{"compound": "niobium disilicide (NbSi2)", "space_group": "P6_222", "system": "B_{i} center, most stable site, B next to 4 Si and 4 Nb", "method": "DFT (r2SCAN)", "nearest B–Si separation [Å]": 2.02, "nearest B–Nb separation [Å]": 2.62, "distance between the B atom and the closest Si site of the perfect lattice [Å]": 1.71}